Simulation summary

Bi₂Pb₂Se₅ [P-3m1] by vdW-DF-cx → density 7.96 g/cm³, energy above competing phases 2 meV/atom